Simulation summary

The (110) surface of BaScAgS2Se [Cmcm] (11.5 Å film) was studied in HISS, where its CBM depth below vacuum equals 2.5 eV. Within r2SCAN, a (100)-oriented surface of MgAu8Ga2 [C2/m, No. 12] (14.2 Å film) (remark: doubtful: it includes the strain energy of another functional's geometry) is found to have a surface energy γ of 0.7 J m⁻².